Simulation summary

Compound; Symmetry; Functional; Formation energy [eV atom⁻¹]
Zr2N2O; No. 139; WC; -2.41